Computed values

rev-vdW-DF2 predicts that calcium titanate-type MgAl2O4 (+0.75% uniaxial strain along [100]) has a calculated band gap of 5.30 eV. HSE06 hybrid DFT predicts that NaYO2 [P63/mmc] (-1% uniaxial strain along [11-20]) has a calculated band gap of 5.56 eV. HSE06 hybrid DFT gives orthorhombic BaCaGeBi [#47] a calculated band gap of 0.00 eV. r2SCAN meta-GGA predicts that Hf2WTiSi4 [Pmm2] (on the lattice of Nb2WTiSi4) has a calculated band gap of 0.00 eV. DFT-LDA predicts that tetragonal CaTiCu2Ge [#119] (on the lattice of CaTiIr2Ge) has a calculated band gap of 0.00 eV. HISS gives tetragonal Ti2Ni2InSb [#122] a calculated band gap of 0.54 eV. Experiment gives unstrained FeSi2 (β, orthorhombic, Cmce) a band gap of 0.87 eV (298 K, direct). HSE06 hybrid DFT gives alpha-FeSi2 (+1% uniaxial strain along [001]) a calculated band gap of 0.00 eV. HSE06 hybrid DFT predicts that rhombohedral BaNiCu2 [#160] has a calculated band gap of 0.00 eV. HSE06 hybrid DFT gives tetragonal Cu2In [#129] a calculated band gap of 0.00 eV. r2SCAN meta-GGA gives trigonal Mg2MnHgTe4 [#156] (remark: not the ground state) a calculated band gap of 0.79 eV. HSE06+D3(BJ) gives tetragonal LuOI [#129] (on the lattice of LaOI) a calculated band gap of 4.04 eV. r2SCAN+D3(BJ) predicts that triclinic AlGaNP [#1] has a calculated band gap of 0.00 eV. SCAN predicts that B2 PdAl [#221] (+1.12% shear strain between [110] and [001]) has a calculated band gap of 0.00 eV. HSE06 hybrid DFT predicts that tetragonal Rb2TlTaSe4 [#121] has a calculated band gap of 3.03 eV. HSE06+D3(BJ) predicts that trigonal Ti2PtS3Se3 [#156] has a calculated band gap of 0.24 eV. HISS+SOC gives tetragonal Ag4SnSb [#123] a calculated band gap of 0.00 eV. DD-RSH-CAM predicts that Ca2AuO2Br [R-3m] (-4.5% biaxial strain in the (0001) plane) has a calculated band gap of 4.79 eV. DFT (PBEsol) predicts that Na2HgSiS4 [I-42m] has a calculated band gap of 1.24 eV. r2SCAN meta-GGA predicts that InGa3Al2P6 [P3m1] has a calculated band gap of 1.39 eV. HSE06 hybrid DFT gives hexagonal NiSn [#194] (+0.75% uniaxial strain along [0001]) a calculated band gap of 0.00 eV. DFT-LDA gives rhombohedral Ba2AsCl [#166] a calculated band gap of 0.80 eV. r2SCAN meta-GGA gives ScAlN2 [P4/mmm] (+1.2% biaxial strain in the (001) plane) a calculated band gap of 1.17 eV. HSE06 hybrid DFT predicts that HfPd [Cmcm] has a calculated band gap of 0.00 eV. CAM-B3LYP gives triclinic Zn2Ge2P2SbAs [#1] a calculated band gap of 3.60 eV.